DFT results

* HfSSe (P3m1, #156), -1% [11-20] uniaxial strain: PET-OMAD-S+D3(BJ) (machine-learned potential) (remark: without LO-TO splitting) top zone-centre optical mode 311 cm-1